We ran r²SCAN on an O atom (bonded to 3 Ga; 3.28 Å from the defect) at an O vacancy (charge +2; the missing O was bonded to 4 Ga; nearest metals Ga at 2.1 Å, Ga at 2.2 Å, Ga at 2.3 Å, Ga at 2.5 Å and Ga at 3.4 Å) in amorphous Ga2O3 (remark: such values missed their lab check; a learned potential made the glass; the sign means little, as η is near 1) and found that its ¹⁷O QCC (C_Q) is 5.36 MHz and its electric-field-gradient (EFG) asymmetry η is 0.96.

We ran r²SCAN on the complex formed by sulfur substituting for carbon and vanadium substituting for silicon in 4H-SiC in P6_3mc, No. 186 (4H polytype, charge 0, Cs but nearly C3v symmetry, atom: the defect's S, with 3 Si and 1 V as neighbours) and found that its largest principal self-force constant with all other atoms frozen is 19.6 eV/Å², its middle eigenvalue of the on-site force-constant matrix with all other atoms held fixed is 19.3 eV/Å² and its self-force constant along the softest principal axis with the rest of the lattice frozen is 18.2 eV/Å².

When the Se_S-H_i complex in 2H-MoS2 in P6_3/mmc, No. 194 (2H polytype, at the measured lattice, charge 0, C1 symmetry, local vibrational mode: the highest of 3, mainly a stretch of S-H) is calculated with r²SCAN (remark: the harmonic and anharmonic values are both rough; the neighbours' giving way would lower it by roughly 3%), the ν_anh(0→1) of the uncoupled mode is 1825 cm^-1, the anharmonic wavenumber of the first overtone is 3351 cm^-1, the anharmonically corrected fundamental band position after H-to-D exchange is 1362 cm^-1, the anharmonic H/D frequency ratio is 1.340 and the anharmonic frequency shift relative to the harmonic value is -12.2 %.

When an added Pd atom in a-SiCN:H (H content 39 at.%) (mean over cells' lowest sites) is calculated with r2SCAN+rVV10 on r2SCAN geometries (remark: not checked against measurements; the glass is a bond-switching model), the (0/+2) charge transition level above the VBM is 0.37 eV and the acceptor ionization energy (-1/0) is 3.22 eV.

We ran rev-vdW-DF2 on CH3CHNCH3 on (010)-oriented NiSi with a mixed Ni/Si terminating layer (crystal axes chosen so that b < a < c) and found that its smallest bond length between C of the adsorbate and Si of the surface is 1.95 Å, its smallest bond length between N of the adsorbate and Si of the surface is 1.80 Å, its smallest bond length between N of the adsorbate and Ni of the surface is 2.21 Å, its adsorbate C–C bond length is 1.53 Å and its r(C–N) within the adsorbate is 1.48 Å.

When the reaction O-H* + Pt(acac)2 → O-Pt(acac)* + Hacac (first ligand exchange) on hydroxylated α-Al2O3(0001), with 15.3 bridging OH per nm² (1.37 nm² cell) is calculated with RPBE//r2SCAN+rVV10 (remark: not checked against measurements), the E_ads before reaction (negative = bound) is 0.76 eV, the overall reaction energy ΔE (isolated reactants → isolated products) is 0.86 eV, the reaction energy ΔE from non-interacting reactants to adsorbed products, desorption not included is 2.17 eV and the ΔE_des (gaseous product) is -1.30 eV.

When an O vacancy (charge +1; the missing O was bonded to 1 Ga and 2 Zn; nearest metals Ga at 1.6 Å, Zn at 1.9 Å, Zn at 2.1 Å, Ga at 2.9 Å and Zn at 3.4 Å) in amorphous Ga-Zn oxide (Ga:Zn = 1:2) is calculated with r²SCAN (remark: not checked against measurements; a learned potential made the glass; this form is never the stable one in HSE06), the In, Ga and H hyperfine-induced ESR width (SD of the full spectrum about its centre) is 98.0 mT, the standard deviation σ of the entire In, Ga and H hyperfine pattern in ESR after removing the nucleus with the largest contribution is 3.1 mT and the PR_spin (fraction of cell, ≈160 atoms) is 0.039.

We ran r²SCAN on vacancy-assisted palladium migration in TiSi2 in Cmcm, No. 63 (on Ti's site, paired with a vacancy of Ti, axes a < c < b) (remark: not checked against measurements) and found that its impurity–vacancy binding energy (positive if attractive) is 0.18 eV.

When the first transition state in the aqueous oxidation of the Si-H bond of Si(OH)3-H by H2O2 with NH3 (3 further explicit waters, etchant at 1 mol/L, its parts already together, multistep oxidation; at this point: Si-O forms) is calculated with B3LYP-D4/C-PCM, the Si–H distance to the leaving group is 1.473 Å, the imag. freq. (abs. value) is 62 cm^-1, the Si···O distance for the bond being formed is 2.497 Å and the angle of the bond being formed to the leaving-group bond is 72 degrees.

We ran ωB97M-V/SMD//B3LYP-D4 with 12 explicit outer waters and a learned potential's vibrations on the aqueous conversion of [Ce(SO3)(H2O)7]⁺ (square antiprismatic, doublet, ligand bound by 1 O) to [Ce(SO3)(H2O)8]⁺ (tricapped trigonal prismatic, doublet, ligand bound by 1 O) (balanced by liquid water; ligand, in any protonation state: sulfite) (remark: not checked against measurements; unsure by about 10 kJ/mol) and found that its ΔG° at 25 °C is 4.0 kJ/mol.

When an isolated W adatom at the B-type step (triangular microfacet) on Cu(111) is calculated with transition-state theory on PBEsol with r2SCAN+rVV10's prefactor (remark: the same calculation in r2SCAN+rVV10 missed its lab check on barriers; the adatom is metastable, as it's lower once it enters or rearranges the surface; functionals disagree on its spin; the prefactor is assumed, and may be tenfold off; only a scale, as the barrier is under 3 kT), the single-path rate of adatom descent at the step via atomic exchange at 25 °C is 2.3e+11 s⁻¹, the single-path rate of adatom descent at the step via atomic exchange at 100 °C is 3.1e+11 s⁻¹, the single-path rate of adatom descent at the step via atomic exchange at 250 °C is 4.3e+11 s⁻¹ and the single-path rate of adatom descent at the step via atomic exchange at 400 °C is 5.2e+11 s⁻¹.

We ran HSE06 on r2SCAN geometries on a Ga atom (bonded to 5 O; 2.69 Å from the defect) at an O vacancy (charge +2; the missing O was bonded to 2 Ga; nearest metals Ga at 2.2 Å, Ga at 2.7 Å, Ga at 2.9 Å, In at 3.4 Å and In at 3.5 Å) in amorphous ternary oxide containing indium and gallium in a mole ratio of 1 to 2 (remark: such values missed their lab check; a learned potential made the glass) and found that its NQCC C_Q for Ga-71 is 20.2 MHz.

We ran RPBE on rescaled rev-vdW-DF2 geometries on substitutional Ir at the Si site 4.4 Å below the Co/Si-terminated CoSi(100) surface (remark: the same calculation in rev-vdW-DF2 missed its lab check on pure metals; the clean slab may be magnetic) and found that its substitution energy E_sub (Ir on the Si site, elemental solid reference states) is 2.42 eV.

When MoB in I41/amd ((100) top surface, current in that plane and perpendicular to [010], single crystal with fully diffuse surfaces) is calculated with r2SCAN + a Boltzmann size-effect model (remark: not checked against measurements; its bulk resistivity comes from a calculation that missed its lab check), the resistivity of a 5 nm wide square wire at 295 K is 46.5 uOhm cm, the resistivity of a 10 nm wide square wire at 295 K is 30.9 uOhm cm and the resistivity of a 20 nm wide square wire at 295 K is 23.2 uOhm cm.

When manganese interstitial migration in Nb4N3 in I4/mmm, No. 139 is calculated with RPBE on r2SCAN geometries (remark: not checked against measurements; a lower path may be missing), the migration energy for three-dimensional diffusion is 2.25 eV and the formation energy of the highest transition state for Mn migration, referenced to bulk Mn is 6.19 eV.

When H at an interstitial site in amorphous In-Hf-Zn oxide (In:Hf:Zn = 3:1:2 at. ratio) (145-atom sample no. 6, Fermi level at the conduction band minimum, against ½H2) is calculated with r²SCAN (remark: a learned potential made the glass; not checked against measurements), the E_form (q = +1, most stable site) is -1.39 eV and the most-stable-site formation energy (charge -1, only hydridic H counted at -1) is 0.57 eV.

When the N_P-O_P complex in zinc-blende GaP in F-43m, No. 216 (charge 0, spin 1/2, about Cs symmetry, nucleus: P with 4 Ga at 2.36 Å, 6.02 Å from the atom with the most spin, mean of 2 alike) is calculated with r2SCAN on HSE06 geometries (remark: the isotropic part lacks core polarization), the isotropic ³¹P hyperfine coupling constant is 42.6 MHz and the ³¹P anisotropic hyperfine coupling constant b (A∥ = a + 2b) is 5.24 MHz.

We ran binary-encounter-Bethe (BEB) theory on G0W0 levels//ωB97X-D3(BJ) on gaseous Cr(CO)2 (name: dicarbonylchromium) (remark: not checked against measurements; spin-contaminated) and found that its 8 eV total electron ionisation (EI) cross-section is 0.408 Å², its 10 eV total electron ionisation (EI) cross-section is 1.08 Å², its 12 eV total electron ionisation (EI) cross-section is 1.72 Å², its 15 eV total electron ionisation (EI) cross-section is 2.63 Å², its 20 eV total electron ionisation (EI) cross-section is 4.61 Å² and its 30 eV total electron ionisation (EI) cross-section is 7.67 Å².

We ran rev-vdW-DF2 on adsorbed atomic I on Al-terminated Ni2Al3(10-11) and found that its adsorption-induced change in zero-point energy is 0.01 eV, its sum of net atomic Bader charges over the adsorbate is -0.73 e, its ΔWF on adsorption, 1.21 nm² per adsorbate is 0.21 eV and its largest harmonic frequency of the adsorbed species is 103 cm^-1.

We ran optB86b-vdW on HfSSe (Se-Hf-S from the top) on SnS2 in the AbC BcA stacking (sites lettered from the bottom, anions in capitals, strained to a common lattice) (remark: not checked against measurements) and found that its VBM relative to the vacuum level above is -5.865 eV and its E_CBM w.r.t. the vacuum above the top surface is -5.409 eV.

When a free-standing (100) slab of polar orthorhombic (Pca21) ZrO2 with 6 cation layers (polar axis c, 1×2 cell, bare, doped with 1 Al for Zr and 1 F for O per 51 Å² cell, dopants in the second cation layer) is calculated with r2SCAN+rVV10 (remark: not checked against measurements), the mean effective co-ordination number of aluminum is 4.9, the average bond length d_avg at the Al site is 1.841 Å, the average Bader charge on the aluminum atoms is 2.51 e, the mean cation-only coordination number of F is 3, the average bond length d_avg at the F site is 2.210 Å and the average Bader charge on the fluorine atoms is -0.86 e.

When the transition state for gas-phase ligand exchange between HfF4 and SiCl(CH3)3 to give HfClF3 and SiF(CH3)3 (singlet path) is calculated with ωB97X-D3(BJ), the length of the Hf-F bond being cleaved is 2.09 Å, the bond order (Mayer) of the Hf–F bond undergoing cleavage is 0.48, the length of the Si-Cl bond being cleaved is 2.50 Å, the bond order (Mayer) of the Si–Cl bond undergoing cleavage is 0.48, the incipient Hf–Cl bond distance is 2.50 Å and the Mayer bond index for the forming Hf-Cl bond is 0.63.

We ran optB88-vdW//rev-vdW-DF2 on the reaction Al(hfac)I2* → AlI2* + hfac* on Al/Cu-terminated η2-CuAl(001) (axes b < c < a) (hfac: hexafluoroacetylacetonate) (remark: the same calculation in rev-vdW-DF2 missed its lab check; DFT didn't follow the whole path) and found that its activation energy from the adsorbed reactant is 0.57 eV and its apparent activation barrier, referenced to the gas-phase reactant is -2.66 eV.

We ran HSE on the Ti_Al-Zn_Al complex in wurtzite AlN (charge +1, spin 1/2, about Cs symmetry, nucleus: N with 4 Al at 1.89 to 1.90 Å, 2.93 Å from the atom with the most spin) and found that its isotropic ¹⁴N hfcc is 2.79 MHz, its axial part b of the ¹⁴N hyperfine interaction (A∥ = a_iso + 2b) is 2.74 MHz, its ¹⁴N NQCC is 0.34 MHz, its EFG asymmetry (Vxx − Vyy)/Vzz is 0.12, its spin density integrated over the atom's Voronoi cell is 0.048 electrons and its s-orbital spin population in the atom's PAW sphere is 0.002 electrons.

When Ru on Zr's site in monoclinic ZrO2 in P21/c (charge -1, spin 1/2, about C1 symmetry, nucleus: O with 1 Ru at 2.00 Å and 2 Zr at 2.05 to 2.08 Å, 2.0 Å from the atom with the most spin) is calculated with DD-PBE0 on HSE06 geometries, the ¹⁷O isotropic hyperfine coupling constant is 0.12 MHz, the ¹⁷O anisotropic HFCC A_aniso (A∥ = A_iso + 2A_aniso) is -4.93 MHz, the ¹⁷O NQCC is -3.58 MHz and the spin density integrated over the atom's Voronoi cell is 0.020 electrons.

We ran GGA-PBEsol on Ni (501) in Fm-3m, No. 225 (unreconstructed, vicinal to (100)) (remark: not checked against measurements) and found that its work function is 4.83 eV. Experiment gives Ni (Fm-3m) a work function of 5.04 eV.

When the gas-phase dissociative ionization e⁻ + Ge(hmds)(OH) → Ge(hmds)⁺ + OH + 2 e⁻ (hmds: bis(trimethylsilyl)amido) is calculated with r2SCAN-D4//ωB97X-D3(BJ) (remark: not checked against measurements), the thermodynamic energy threshold E_thr at 0 K is 10.00 eV.

We ran LC-ωPBE-D3(BJ)/SMD//B3LYP-D4 on the aqueous cleavage of the Si-O bond of Si(CH3)2-O in the ring Si(CH3)2O(SiH2O)3 (a cluster model of a low-k organosilicate) by acid hydrolysis with H3O⁺ (3 further explicit waters, etchant at 1 mol/L, associative path) (remark: this method missed its lab check; the change with temperature is unreliable; probably too high, as the hydronium must stay beside the bond) and found that its log10(k_Eyring/s⁻¹) per bond at 80 °C with 1 mol/L etchant is -3.7 and its log10(k_Eyring/s⁻¹) per bond at 160 °C with 1 mol/L etchant is -2.4.

When the reaction of the OH⁻ anion with Si(GeH3)(OH)2–GeH3 (model compound for SiGe) that cleaves the Si–Ge linkage in water (4 further explicit waters, etchant at 1 mol/L, associative path) is calculated with ωB97M-V/SMD//B3LYP-D4 (remark: this method missed its lab check), the ΔG of the reactant complex vs. separated reactants (25 °C) is -20.5 kJ/mol, the ΔG_TS1 relative to the sum of the isolated reactants (Si–O bond making, T = 25 °C) is 36.0 kJ/mol, the Gibbs energy change from the separated reactants to the first intermediate (adduct) at 25 °C is 1.4 kJ/mol, the ΔG of the second intermediate vs. separated reactants (bond broken, new group bound to the center, 25 °C) is -44.3 kJ/mol, the Gibbs free energy change at 25 °C from the isolated reactants to the third transition state (transfer of hydrogen) is -30.2 kJ/mol and the ΔGPC relative to isolated reactants (T = 25 °C) is -111.2 kJ/mol.

We ran ωB97M-V on a saddle from the learned potential OrbMol-v2 on the gas-phase protolysis WH2Cp2 + HBr → WH2CpBr + CpH (remark: not checked against measurements; DFT didn't confirm this saddle) and found that its relative electronic energy ΔE of the singlet TS (separated reactants as zero) is 131.5 kJ/mol.

When AlCl adsorbed on the Al(CH3)-precovered (5.9 nm⁻²), Al/Rh-terminated RhAl(110) surface (1.01 nm² cell) is calculated with rev-vdW-DF2 (remark: this method missed its lab check on clean surfaces), the E_ads (negative if bound) is -2.25 eV and the coverage-induced change in adsorption energy from the clean surface (positive if weaker) is 0.79 eV.

We ran HSE06 on r2SCAN geometries on an In atom (bonded to 5 O and 1 H; to 6 O without the defect; 2.32 Å from the defect) at an O vacancy holding two H (charge 0; as two H on metals; the missing O was bonded to 3 In; nearest metals In at 2.0 Å, In at 2.3 Å, In at 2.5 Å, Zn at 2.9 Å and In at 3.4 Å) in amorphous ternary oxide containing indium and zinc in a mole ratio of 5 to 1 (remark: such values missed their lab check, which had only other elements; a learned potential made the glass) and found that its QCC C_Q for In-115 is -318 MHz.